Relaxed structures from a DFT study of Mg on Si's site at the C core of the Frank partial of vacancy type in SiC (P63mc)

They can include metastable forms and reference structures, such as a clean host or a free molecule. Learned potentials proposed many of the starting structures, and made any amorphous part.

The defect in the dipole's cell (C360MgSi359, charge -2), relaxed in r2SCAN:
720
Lattice="15.9459 -19.0004 0.0069 16.0182 19.0004 0.1043 0 0 12.3107" pbc="T T T"
C 15.902 -14.164 0.021
Si 17.702 -13.538 0.044
Si 15.941 -10.965 0.035
C 15.942 -9.073 0.039
C 14.214 -6.501 0.032
Si 3.485 0.321 0.033
C 3.556 2.271 0.041
C 17.714 -11.62 0.051
Si 21.262 -10.858 0.071
C 21.255 -8.972 0.068
Si 19.476 -8.419 0.06
Si 24.803 -8.033 0.072
C 19.488 -6.533 0.068
Si 15.992 -5.929 0.053
Si 21.242 -5.854 0.076
C 16.049 -4.062 0.073
C 21.26 -3.99 0.089
Si 12.568 -3.354 0.051
Si 17.804 -3.433 0.089
C 17.883 -1.561 0.119
C 12.69 -1.53 0.097
Si 16.139 -0.935 0.109
Si 21.36 -0.909 0.138
Si 10.972 -0.84 0.108
C 11.047 0.912 0.109
C 16.119 0.93 0.132
Si 14.37 1.54 0.115
Si 5.366 3.019 0.085
C 8.956 3.04 0.097
C 14.281 3.405 0.107
C 19.482 3.423 0.133
Si 10.689 3.737 0.098
Si 21.237 3.99 0.137
Si 16.015 4.053 0.114
C 5.355 4.949 0.07
C 10.69 5.619 0.091
Si 7.116 5.776 0.081
C 21.267 5.848 0.106
C 16.003 5.93 0.103
Si 12.446 6.373 0.095
Si 17.762 6.573 0.105
C 7.123 7.684 0.074
C 12.469 8.257 0.087
C 17.768 8.467 0.092
Si 10.66 8.683 0.081
Si 15.991 9.081 0.089
C 10.667 10.569 0.07
Mg 8.96 0.982 0.208
Si 19.53 1.553 0.19
C 21.267 0.919 0.282
C 8.046 -3.386 1.415
Si 6.12 0.447 1.436
C 25.254 0.463 1.361
C 16.76 -16.74 1.549
C 13.225 -14.041 1.535
C 9.727 -11.115 1.529
C 7.949 -8.41 1.508
Si 11.524 -8.172 1.538
C 11.545 -6.302 1.539
C 6.184 -5.68 1.504
Si 8.004 -5.257 1.468
C 2.642 -2.887 1.5
Si 4.489 -2.275 1.511
Si 24.23 -1.101 1.544
Si 0.758 0.333 1.527
Si 27.177 0.529 1.509
C 18.602 -14.172 1.587
Si 15.023 -13.485 1.557
Si 20.388 -13.465 1.614
C 15.04 -11.57 1.569
C 20.393 -11.545 1.61
Si 18.602 -10.974 1.594
Si 13.285 -10.831 1.553
C 18.6 -9.078 1.595
C 13.276 -8.946 1.557
C 23.928 -8.732 1.612
Si 16.833 -8.45 1.583
Si 22.123 -8.289 1.609
C 16.855 -6.564 1.592
C 22.124 -6.422 1.613
Si 18.617 -5.928 1.607
Si 13.355 -5.847 1.568
Si 23.872 -5.703 1.607
C 18.658 -4.057 1.624
C 13.426 -4.002 1.588
C 23.849 -3.883 1.602
Si 15.197 -3.421 1.61
Si 20.403 -3.397 1.633
Si 9.861 -3.078 1.556
Si 25.502 -2.972 1.602
C 29.11 -2.933 1.591
C 15.292 -1.558 1.639
Si 13.557 -0.922 1.629
C 4.371 -0.329 1.581
C 30.87 -0.303 1.6
Si 11.796 1.49 1.62
C 6.292 2.434 1.634
C 27.354 2.517 1.592
Si 2.642 2.903 1.575
Si 29.176 3.025 1.619
C 11.663 3.318 1.639
Si 8.037 3.361 1.617
Si 23.867 3.796 1.584
Si 13.387 3.98 1.643
C 8.009 5.275 1.647
C 23.925 5.639 1.599
C 13.365 5.838 1.636
C 18.633 5.933 1.647
Si 25.746 5.994 1.619
Si 9.769 6.104 1.628
Si 15.115 6.534 1.639
Si 20.407 6.51 1.642
C 9.796 7.993 1.624
Si 7.981 8.388 1.617
C 15.123 8.424 1.63
C 20.416 8.39 1.628
Si 23.99 8.711 1.617
Si 13.328 8.94 1.624
Si 18.656 9.084 1.629
C 13.324 10.843 1.614
C 18.65 10.984 1.619
Si 11.516 11.3 1.608
Si 22.211 11.416 1.618
Si 16.867 11.64 1.616
C 11.502 13.217 1.6
C 16.853 13.563 1.606
Si 13.225 14.089 1.597
Si 18.659 14.19 1.61
Si 14.974 16.757 1.596
C 20.496 -1.538 1.669
C 9.986 -1.251 1.672
Si 18.735 -0.933 1.663
C 13.563 0.921 1.658
C 18.69 0.931 1.715
Si 16.947 1.562 1.677
C 16.885 3.439 1.657
C 22.081 3.359 1.681
Si 18.629 4.057 1.667
C 8.735 -0.29 1.937
Si 22.159 1.516 1.861
C 7.393 -0.737 2.137
Si 24.47 1.273 2.844
Si 7.221 -2.48 2.945
Si 8.857 -7.878 3.046
C 8.861 -6 3.02
Si 5.343 -4.926 3.045
C 5.367 -2.984 3.036
C 14.024 -16.691 3.055
Si 15.857 -16.09 3.084
C 15.901 -14.164 3.098
Si 17.701 -13.538 3.122
Si 12.375 -13.305 3.074
C 17.713 -11.619 3.129
C 12.383 -11.396 3.088
Si 15.94 -10.965 3.112
Si 10.636 -10.586 3.071
C 15.942 -9.072 3.117
C 21.254 -8.97 3.146
C 10.61 -8.706 3.072
Si 14.185 -8.375 3.101
Si 19.475 -8.417 3.138
C 14.214 -6.501 3.107
C 19.488 -6.532 3.146
C 24.806 -6.16 3.146
Si 15.992 -5.929 3.129
Si 10.686 -5.613 3.074
Si 26.528 -5.265 3.145
C 16.049 -4.061 3.148
C 10.758 -3.767 3.092
Si 12.577 -3.361 3.126
Si 22.996 -3.31 3.139
C 26.495 -3.336 3.139
Si 28.159 -2.334 3.124
C 23.158 -1.414 3.112
C 1.674 -0.308 3.072
C 28.047 -0.272 3.074
Si 3.514 0.332 3.115
Si 29.942 0.356 3.128
C 3.556 2.274 3.119
C 24.687 3.089 3.105
Si 26.534 3.319 3.137
Si 23.066 6.323 3.147
C 10.667 10.568 3.149
C 14.155 13.496 3.139
C 19.547 13.518 3.15
Si 15.94 14.194 3.144
C 15.905 16.122 3.137
Si 17.735 16.764 3.149
Si 21.258 -10.854 3.152
Si 24.803 -8.032 3.15
Si 21.242 -5.855 3.153
C 21.26 -3.99 3.166
Si 17.805 -3.433 3.165
C 17.883 -1.561 3.195
C 12.734 -1.535 3.17
Si 11.027 -0.899 3.168
Si 16.139 -0.936 3.183
Si 21.36 -0.909 3.215
C 11.049 0.897 3.188
C 16.122 0.93 3.212
Si 9.233 0.996 3.221
Si 14.376 1.542 3.192
C 8.961 2.858 3.178
Si 5.369 2.994 3.158
C 14.283 3.406 3.186
C 19.482 3.423 3.211
Si 10.719 3.73 3.173
Si 21.237 3.99 3.214
Si 16.017 4.054 3.192
C 5.35 4.943 3.153
C 26.594 5.237 3.157
C 10.678 5.6 3.171
Si 7.101 5.784 3.17
C 21.267 5.848 3.183
C 16.003 5.93 3.181
Si 12.447 6.367 3.172
Si 17.763 6.574 3.183
C 7.117 7.689 3.162
C 23.072 8.191 3.154
C 12.466 8.252 3.165
C 17.768 8.468 3.17
Si 10.659 8.683 3.16
Si 21.321 8.957 3.164
Si 15.991 9.08 3.167
C 21.31 10.844 3.157
C 15.98 10.985 3.156
Si 14.181 11.554 3.151
Si 19.55 11.599 3.158
Si 19.53 1.553 3.267
C 21.268 0.919 3.359
C 25.255 0.462 4.439
C 8.058 -3.409 4.494
C 16.757 -16.74 4.626
C 13.225 -14.042 4.613
Si 15.023 -13.486 4.635
C 15.041 -11.57 4.647
C 9.728 -11.116 4.606
Si 13.286 -10.832 4.63
C 13.277 -8.947 4.634
C 7.949 -8.414 4.585
Si 11.525 -8.174 4.615
C 11.549 -6.304 4.615
Si 13.358 -5.849 4.645
C 6.187 -5.682 4.58
Si 8.012 -5.262 4.55
Si 9.858 -3.076 4.618
C 2.636 -2.883 4.581
Si 4.486 -2.273 4.583
Si 24.23 -1.101 4.622
Si 0.75 0.332 4.599
Si 27.177 0.529 4.587
C 18.598 -14.172 4.666
Si 20.382 -13.464 4.688
C 20.389 -11.545 4.688
Si 18.6 -10.974 4.672
C 18.6 -9.078 4.673
C 23.929 -8.731 4.691
Si 16.833 -8.45 4.661
Si 22.123 -8.29 4.687
C 16.855 -6.563 4.669
C 22.124 -6.423 4.691
Si 18.617 -5.928 4.685
Si 23.872 -5.703 4.685
C 18.658 -4.057 4.701
C 13.432 -4.004 4.665
C 23.848 -3.883 4.68
Si 15.202 -3.424 4.688
Si 20.403 -3.397 4.71
Si 25.502 -2.972 4.679
C 29.109 -2.933 4.669
C 15.302 -1.559 4.719
C 20.497 -1.538 4.746
C 10.048 -1.241 4.713
Si 13.572 -0.93 4.711
Si 18.736 -0.933 4.74
C 4.404 -0.318 4.651
C 30.865 -0.303 4.676
C 13.564 0.915 4.734
Si 11.813 1.483 4.728
C 6.289 2.415 4.699
C 27.354 2.517 4.67
Si 2.639 2.903 4.65
Si 29.176 3.025 4.698
Si 8.017 3.316 4.71
C 11.663 3.305 4.721
C 16.886 3.439 4.735
Si 23.867 3.796 4.662
Si 13.393 3.978 4.722
Si 18.63 4.057 4.745
C 8.017 5.232 4.705
C 23.925 5.638 4.676
C 13.362 5.835 4.714
C 18.633 5.933 4.725
Si 25.746 5.993 4.696
Si 9.767 6.094 4.706
Si 15.116 6.533 4.717
Si 20.408 6.509 4.72
C 9.794 7.985 4.7
Si 7.981 8.389 4.694
C 15.122 8.422 4.707
C 20.416 8.39 4.705
Si 23.99 8.709 4.694
Si 13.327 8.938 4.702
Si 18.657 9.084 4.707
C 13.323 10.841 4.691
C 18.65 10.984 4.698
Si 11.516 11.3 4.686
Si 22.212 11.416 4.695
Si 16.867 11.641 4.694
C 11.502 13.217 4.678
C 16.853 13.563 4.685
Si 13.224 14.089 4.675
Si 18.659 14.192 4.688
Si 14.97 16.757 4.673
C 7.46 -0.778 4.821
C 8.819 -0.2 4.756
C 18.691 0.93 4.793
Si 16.95 1.562 4.755
C 22.081 3.359 4.759
Si 22.159 1.515 4.939
Si 6.121 0.471 5.076
Si 24.47 1.273 5.922
Si 7.264 -2.439 5.984
C 14.025 -16.691 6.134
Si 10.637 -10.589 6.148
C 10.613 -8.711 6.149
Si 8.861 -7.888 6.122
C 8.87 -6.018 6.095
Si 10.689 -5.614 6.147
Si 5.354 -4.916 6.115
C 5.387 -2.964 6.101
C 1.655 -0.313 6.143
Si 15.858 -16.091 6.163
C 15.901 -14.165 6.177
Si 17.7 -13.539 6.201
Si 12.375 -13.305 6.151
C 17.712 -11.62 6.207
C 12.383 -11.397 6.165
Si 15.94 -10.965 6.19
Si 21.26 -10.861 6.228
C 15.943 -9.073 6.195
C 21.256 -8.975 6.224
Si 14.186 -8.376 6.178
Si 19.476 -8.42 6.216
Si 24.804 -8.031 6.228
C 14.216 -6.502 6.185
C 19.488 -6.534 6.224
C 24.807 -6.16 6.224
Si 15.993 -5.93 6.208
Si 21.242 -5.855 6.231
Si 26.528 -5.265 6.223
C 16.052 -4.062 6.227
C 21.26 -3.99 6.244
C 10.764 -3.762 6.162
Si 12.583 -3.365 6.203
Si 17.807 -3.434 6.243
Si 22.996 -3.31 6.217
C 26.495 -3.335 6.217
Si 28.159 -2.333 6.202
C 12.741 -1.538 6.249
C 23.158 -1.414 6.19
Si 11.033 -0.913 6.246
C 28.048 -0.271 6.153
Si 3.476 0.32 6.18
Si 29.945 0.356 6.208
C 3.55 2.271 6.195
Si 5.358 3.011 6.236
C 24.686 3.089 6.183
Si 26.533 3.319 6.214
C 5.348 4.947 6.226
C 26.594 5.237 6.235
C 10.675 5.592 6.248
Si 7.107 5.766 6.239
Si 23.066 6.322 6.225
C 7.122 7.674 6.231
C 12.465 8.249 6.242
C 23.072 8.19 6.231
C 17.768 8.467 6.248
Si 10.658 8.681 6.237
Si 21.322 8.956 6.241
Si 15.991 9.08 6.244
C 10.667 10.566 6.226
C 21.311 10.842 6.234
C 15.98 10.984 6.234
Si 14.18 11.553 6.228
Si 19.553 11.602 6.234
C 14.153 13.495 6.217
C 19.553 13.524 6.227
Si 15.938 14.192 6.221
C 15.899 16.12 6.215
Si 17.727 16.759 6.225
C 17.888 -1.562 6.273
Si 16.146 -0.937 6.263
Si 21.36 -0.909 6.293
C 11.031 0.884 6.273
C 16.122 0.929 6.289
Si 9.204 0.951 6.291
Si 14.378 1.541 6.273
Si 19.531 1.553 6.345
C 8.954 2.83 6.254
C 14.283 3.403 6.263
C 19.483 3.423 6.288
Si 10.711 3.721 6.256
Si 21.238 3.99 6.292
Si 16.019 4.053 6.27
C 21.267 5.848 6.261
C 16.003 5.929 6.259
Si 12.446 6.364 6.251
Si 17.763 6.573 6.261
C 21.269 0.919 6.437
C 8.077 -3.445 7.532
Si 6.121 0.419 7.472
C 25.254 0.463 7.516
Si 8.018 -5.287 7.614
Si 4.476 -2.275 7.647
C 16.761 -16.741 7.707
C 18.6 -14.175 7.745
C 13.225 -14.042 7.691
Si 15.023 -13.486 7.713
C 15.041 -11.57 7.725
C 9.728 -11.117 7.684
Si 18.601 -10.976 7.75
Si 13.286 -10.832 7.708
C 13.278 -8.947 7.712
Si 16.833 -8.45 7.739
C 7.95 -8.415 7.663
Si 11.526 -8.175 7.691
C 16.855 -6.564 7.748
C 11.55 -6.305 7.69
Si 13.359 -5.851 7.723
C 6.189 -5.684 7.655
C 13.433 -4.006 7.743
Si 9.867 -3.086 7.692
C 2.633 -2.889 7.654
C 29.11 -2.933 7.747
Si 24.23 -1.101 7.699
C 4.372 -0.335 7.721
Si 0.762 0.332 7.685
Si 27.177 0.529 7.665
C 27.354 2.517 7.748
Si 2.643 2.9 7.732
Si 23.867 3.796 7.74
Si 20.386 -13.472 7.772
C 20.39 -11.55 7.766
C 18.6 -9.079 7.751
C 23.93 -8.732 7.765
Si 22.123 -8.29 7.764
C 22.125 -6.423 7.769
Si 18.617 -5.928 7.763
Si 23.872 -5.703 7.762
C 18.657 -4.057 7.78
C 23.848 -3.883 7.757
Si 15.204 -3.424 7.767
Si 20.403 -3.397 7.789
Si 25.502 -2.972 7.757
C 15.306 -1.56 7.797
C 20.497 -1.538 7.825
C 10.035 -1.25 7.784
Si 13.579 -0.931 7.789
Si 18.736 -0.933 7.821
C 30.871 -0.303 7.759
C 8.791 -0.21 7.836
C 13.561 0.914 7.809
Si 11.808 1.479 7.813
Si 16.951 1.561 7.833
C 6.283 2.412 7.783
Si 29.176 3.025 7.775
Si 8.01 3.304 7.793
C 11.661 3.301 7.796
C 16.887 3.438 7.812
C 22.081 3.359 7.837
Si 13.392 3.976 7.801
Si 18.63 4.057 7.822
C 8.018 5.226 7.777
C 23.924 5.638 7.754
C 13.361 5.833 7.792
C 18.634 5.933 7.803
Si 25.746 5.993 7.774
Si 9.766 6.092 7.785
Si 15.115 6.532 7.795
Si 20.408 6.509 7.797
C 9.794 7.983 7.776
Si 7.981 8.389 7.766
C 15.121 8.422 7.785
C 20.416 8.39 7.783
Si 23.99 8.708 7.772
Si 13.327 8.937 7.78
Si 18.657 9.085 7.784
C 13.323 10.841 7.768
C 18.65 10.984 7.774
Si 11.516 11.3 7.763
Si 22.211 11.413 7.771
Si 16.867 11.64 7.771
C 11.502 13.217 7.755
C 16.853 13.561 7.761
Si 13.225 14.089 7.753
Si 18.657 14.189 7.762
Si 14.973 16.757 7.753
C 18.692 0.93 7.871
C 7.407 -0.827 7.968
Si 22.159 1.515 8.017
Si 7.242 -2.514 8.933
Si 24.469 1.273 9
C 14.025 -16.691 9.211
Si 15.858 -16.09 9.24
Si 12.375 -13.305 9.229
C 12.383 -11.397 9.243
Si 10.637 -10.588 9.226
C 10.613 -8.709 9.227
Si 8.86 -7.886 9.202
C 8.867 -6.014 9.174
Si 10.69 -5.622 9.223
Si 5.347 -4.929 9.189
C 10.766 -3.773 9.235
C 5.383 -2.975 9.165
C 1.691 -0.308 9.231
C 28.047 -0.271 9.23
C 15.902 -14.165 9.255
Si 17.701 -13.539 9.279
C 17.713 -11.62 9.285
Si 15.94 -10.965 9.268
Si 21.259 -10.856 9.303
C 15.942 -9.073 9.273
C 21.254 -8.971 9.301
Si 14.186 -8.375 9.257
Si 19.475 -8.418 9.293
Si 24.804 -8.032 9.305
C 14.214 -6.502 9.265
C 19.488 -6.533 9.301
C 24.806 -6.16 9.301
Si 15.992 -5.93 9.287
Si 21.242 -5.855 9.309
Si 26.528 -5.265 9.3
C 16.049 -4.061 9.307
C 21.26 -3.99 9.322
Si 12.586 -3.367 9.281
Si 17.805 -3.433 9.323
Si 22.996 -3.31 9.294
C 26.495 -3.336 9.295
Si 28.159 -2.333 9.28
C 12.747 -1.542 9.323
C 23.158 -1.414 9.268
Si 11.048 -0.912 9.308
Si 16.14 -0.936 9.346
Si 3.542 0.329 9.265
Si 29.944 0.356 9.285
C 3.563 2.268 9.277
C 8.952 2.834 9.337
Si 5.378 2.972 9.316
C 24.686 3.09 9.26
Si 26.533 3.319 9.292
C 14.283 3.404 9.34
Si 10.714 3.722 9.339
Si 16.018 4.054 9.348
C 5.355 4.93 9.306
C 26.594 5.237 9.313
C 10.675 5.595 9.324
Si 7.102 5.779 9.306
C 21.267 5.848 9.339
C 16.003 5.929 9.336
Si 23.066 6.322 9.303
Si 12.445 6.365 9.33
Si 17.763 6.574 9.338
C 7.118 7.686 9.298
C 23.072 8.19 9.31
C 12.466 8.25 9.32
C 17.768 8.468 9.325
Si 10.658 8.682 9.313
Si 21.321 8.956 9.319
Si 15.991 9.08 9.322
C 10.667 10.568 9.302
C 21.31 10.843 9.312
C 15.98 10.985 9.311
Si 14.181 11.554 9.305
Si 19.551 11.599 9.311
C 14.155 13.497 9.294
C 19.55 13.521 9.303
Si 15.941 14.194 9.298
C 15.907 16.123 9.294
Si 17.739 16.764 9.303
C 17.883 -1.562 9.354
Si 21.36 -0.909 9.371
C 11.033 0.882 9.353
C 16.123 0.929 9.364
Si 9.212 0.956 9.364
Si 14.378 1.541 9.352
Si 19.53 1.553 9.423
C 19.483 3.423 9.366
Si 21.237 3.99 9.37
C 21.268 0.919 9.515
C 8.056 -3.398 10.596
C 25.254 0.463 10.594
C 7.948 -8.413 10.741
C 6.185 -5.681 10.732
Si 8.006 -5.266 10.685
C 2.651 -2.882 10.733
Si 4.503 -2.276 10.729
C 8.809 -0.403 10.725
Si 27.177 0.529 10.742
C 16.761 -16.74 10.782
C 18.602 -14.174 10.821
C 13.225 -14.041 10.769
Si 15.023 -13.486 10.791
Si 20.389 -13.467 10.841
C 15.04 -11.57 10.803
C 20.393 -11.547 10.841
C 9.728 -11.115 10.762
Si 18.602 -10.975 10.827
Si 13.286 -10.832 10.786
C 18.6 -9.078 10.828
C 13.276 -8.946 10.79
C 23.928 -8.732 10.844
Si 16.833 -8.45 10.816
Si 22.123 -8.289 10.842
Si 11.525 -8.173 10.771
C 16.855 -6.564 10.826
C 22.124 -6.422 10.846
C 11.546 -6.302 10.772
Si 18.617 -5.928 10.841
Si 13.356 -5.848 10.803
Si 23.872 -5.703 10.84
C 13.427 -4.003 10.826
C 23.849 -3.883 10.835
Si 15.198 -3.422 10.847
Si 9.876 -3.109 10.766
Si 25.502 -2.972 10.835
C 29.11 -2.932 10.824
C 10.044 -1.28 10.833
Si 24.23 -1.101 10.777
C 4.448 -0.324 10.82
C 30.87 -0.302 10.832
Si 0.759 0.333 10.754
C 27.354 2.517 10.826
Si 2.644 2.901 10.806
Si 23.866 3.796 10.818
C 8.009 5.27 10.833
C 23.924 5.639 10.832
Si 7.981 8.387 10.843
C 13.324 10.843 10.845
Si 11.516 11.3 10.841
Si 22.211 11.414 10.849
Si 16.868 11.641 10.849
C 11.502 13.217 10.833
C 16.856 13.565 10.84
Si 13.225 14.089 10.83
Si 18.662 14.192 10.841
Si 14.974 16.758 10.829
C 18.658 -4.057 10.858
Si 20.403 -3.397 10.866
C 15.291 -1.558 10.88
C 20.497 -1.538 10.902
Si 13.556 -0.923 10.879
Si 18.735 -0.933 10.898
C 13.563 0.92 10.878
C 18.69 0.931 10.949
Si 11.795 1.484 10.912
Si 16.948 1.562 10.911
C 6.309 2.4 10.873
Si 29.176 3.025 10.853
C 11.662 3.312 10.872
Si 8.043 3.353 10.89
C 16.886 3.439 10.89
C 22.081 3.359 10.914
Si 13.386 3.978 10.877
Si 18.629 4.057 10.9
C 13.364 5.837 10.869
C 18.633 5.933 10.88
Si 25.746 5.993 10.852
Si 9.768 6.102 10.862
Si 15.115 6.533 10.872
Si 20.407 6.509 10.875
C 9.795 7.992 10.851
C 15.123 8.423 10.862
C 20.416 8.39 10.861
Si 23.99 8.709 10.851
Si 13.328 8.94 10.857
Si 18.657 9.084 10.862
C 18.65 10.985 10.853
Si 22.159 1.516 11.095
C 7.582 -0.741 11.257
Si 6.149 0.472 11.303
Si 7.284 -2.56 12.109
Si 24.469 1.273 12.077
C 14.026 -16.69 12.288
Si 15.859 -16.09 12.317
Si 12.374 -13.304 12.307
C 12.382 -11.395 12.321
Si 10.635 -10.586 12.304
C 10.609 -8.705 12.305
Si 14.185 -8.375 12.334
Si 8.855 -7.877 12.278
C 8.856 -5.997 12.251
Si 10.683 -5.614 12.308
Si 5.35 -4.929 12.274
C 10.75 -3.766 12.326
C 5.401 -2.965 12.256
C 23.158 -1.414 12.346
C 1.665 -0.312 12.298
C 28.048 -0.271 12.308
C 24.686 3.09 12.338
C 24.806 -6.161 12.379
Si 26.528 -5.265 12.378
Si 22.996 -3.31 12.372
C 26.496 -3.336 12.373
Si 28.16 -2.333 12.357
Si 29.945 0.357 12.361
Si 26.533 3.319 12.37
C 26.594 5.238 12.391
Si 23.066 6.323 12.381
C 23.072 8.191 12.388
Si 21.321 8.957 12.397
C 21.311 10.844 12.39
C 15.98 10.986 12.389
Si 14.18 11.554 12.383
Si 19.552 11.6 12.39
C 14.155 13.496 12.372
C 19.552 13.524 12.382
Si 15.94 14.193 12.376
C 15.906 16.122 12.369
Si 17.737 16.76 12.38
